Q: What does r²SCAN+rVV10 give for C12H16Br2MnN8 [C2/c]?
A: The onset of opposite-spin states below the top of the valence band is 1.60 eV and the opposite-spin conduction band edge above the CBM is 0.64 eV.

Q: What does r²SCAN+rVV10 give for La4SbAsS2 [P2/m]?
A: The C11 is 123 GPa, the C12 is 39.3 GPa, the C13 is 54.5 GPa, the C22 is 127 GPa, the C23 is 55.9 GPa and the C33 is 111 GPa.

Q: What does DFT (r2SCAN) give for Sc3PdCu2 [P-3m1] (remark: metallic, and in good metals electrons carry most of the heat)?
A: The B/G is 2.57, the longitudinal wave speed c_L is 5.18 km/s, the shear sound velocity is 2.62 km/s, the Debye-averaged speed of sound is 2.94 km/s, the Debye characteristic temperature is 338 K and the minimum lattice thermal conductivity is 0.87 W/mK.

Q: What does DFT (r2SCAN) give for Mg2ZnCrN4 [I-42m]?
A: The B/G is 2.19, the longitudinal wave speed c_L is 7.74 km/s, the shear sound velocity is 4.13 km/s, the Debye-averaged speed of sound is 4.61 km/s, the Debye characteristic temperature is 604 K and the minimum lattice thermal conductivity is 1.7 W/mK.